When tungsten ditelluride (Pnma) is calculated with DFT (r2SCAN), the energy of formation is -0.12 eV per atom. In the lab, WTe2 (Pmn21) shows a formation enthalpy of -38 kJ/mol (single crystal, 298.15 K, fluorine combustion calorimetry).

When ScNb3Tc2Ru2H (P4/mmm) is calculated with DFT (r2SCAN), the energy of formation is -0.47 eV per atom.

We ran hybrid DFT (HSE06) on SrCaMn2Bi2H2 (P3m1) and found that its energy of formation is -0.51 eV per atom.

When RbTlCdSe3 (Cmcm) is calculated with r2SCAN+rVV10, the energy of formation is -0.70 eV per atom.

When Be3CoSe4 (I-42m) is calculated with DFT (r2SCAN), the energy of formation is -0.75 eV per atom.

We ran r2SCAN+rVV10 on thallium hexafluorophosphate (R-3m) and found that its energy of formation is -2.74 eV per atom.

We ran r2SCAN+rVV10 on bismuth indate (R3c) and found that its energy of formation is -1.60 eV per atom.

We ran DFT (r2SCAN) on Sc5Ta2B13 (Cmcm) and found that its energy of formation is -0.89 eV per atom.